DFT results

DFT-r2SCAN run on MoCr₇ [R3̄m], Fe_Cr center (site 3 of 3), substitution level 1/28 (remark: doubtful: the cells may be in different spin or electronic states, so their differences needn't come from the stated change) finished: unit-cell edge length a = 8.422 Å, unit-cell edge length c = 10.33 Å, average distance from the impurity site to the 14 nearest atoms = 2.742 Å, change in cell volume per atom = 11.02 %
DFT-r2SCAN run on L12 Ni₃Sn [Pm3̄m], Be_Ni center, substitution level 1/24 finished: unit-cell edge length a = 3.685 Å, average distance from the impurity site to the 12 nearest atoms = 2.581 Å, change in cell volume per atom = -0.268 %
DFT-HSE06 run on Ag4CdGe2S7 [Cc], Te substituting for S (site 6 of 7), 1 in 14 finished: unit-cell edge length a = 17.72 Å, lattice parameter b = 6.973 Å, unit-cell edge length c = 10.71 Å, average distance from the impurity site to the 4 nearest atoms = 2.750 Å, change in cell volume per atom = 2.344 %
DFT-PBEsol run on YNiSiN, film with its surfaces parallel to the (100) planes, with a thickness of about 7 Å, orientation given in the ordered crystal's own axes finished: unit-cell edge length a = 3.601 Å, lattice parameter b = 8.207 Å, mean NN distance = 2.008 Å, vertical height h between the lowest and highest atoms = 5.774 Å
DFT-HSE06 run on Mg2SnSiP4 [I-4], Pb substituting for Sn, 1 in 8 finished: unit-cell edge length a = 5.799 Å, unit-cell edge length c = 10.89 Å, average distance from the impurity site to the 4 nearest atoms = 2.586 Å, change in cell volume per atom = 0.325 %
DFT-PBEsol run on CrCu7 [Fm-3m], Mn substituting for Cr, 1 in 4 finished: unit-cell edge length a = 7.208 Å, average distance from the impurity site to the 12 nearest atoms = 2.541 Å, change in cell volume per atom = -0.187 %
DFT-r2SCAN run on MgO₈Cl₂ [P2₁/c], N_O center (site 4 of 4), substitution level 1/32 finished: unit-cell edge length a = 4.877 Å, lattice parameter b = 8.487 Å, unit-cell edge length c = 7.894 Å, average distance from the dopant site to its nearest neighbor = 1.529 Å, change in cell volume per atom = 0.862 %
DFT-r2SCAN run on In2Al5As6Sb [Cm] finished: unit-cell edge length a = 7.167 Å, lattice parameter b = 4.138 Å, unit-cell edge length c = 23.94 Å
DFT-r2SCAN run on MgCo₆AsP₃ [P6̄m2], Fe_Co center (4-fold site), substitution level 1/18 (remark: doubtful: the cells may be in different spin or electronic states, so their differences needn't come from the stated change) finished: unit-cell edge length a = 6.613 Å, unit-cell edge length c = 3.371 Å, average distance from the impurity site to the 4 nearest atoms = 2.241 Å, change in cell volume per atom = 0.612 %
r2SCAN+D3(BJ) run on ZrSnS2Te2 [Pm] finished: unit-cell edge length a = 6.487 Å, lattice parameter b = 3.798 Å, unit-cell edge length c = 6.836 Å, mass per unit volume = 5.219 g/cc, mean NN distance = 2.663 Å, conventional-cell β = 91.07 degrees
DFT-r2SCAN run on NbCoCuIn [F-43m] finished: unit-cell edge length a = 6.165 Å, mass per unit volume = 9.360 g/cc, mean NN distance = 2.670 Å, minimum interatomic distance = 2.670 Å
DFT-r2SCAN run on LaYGe₃ [C2/c], Ca_Y center, substitution level 1/6 finished: unit-cell edge length a = 4.387 Å, lattice parameter b = 26.94 Å, unit-cell edge length c = 4.017 Å, average distance from the impurity site to the 7 nearest atoms = 3.033 Å, change in cell volume per atom = 0.564 %